Compound & Symmetry & Functional & Minimum nearest-neighbour distance for Ru [Å] \\
\hline
Ba2LaRuO6 & C2/m & r2SCAN & 1.963 \\
Mg1 O3 Ru1 & C2/c, no. 15 & PBE & 1.918 \\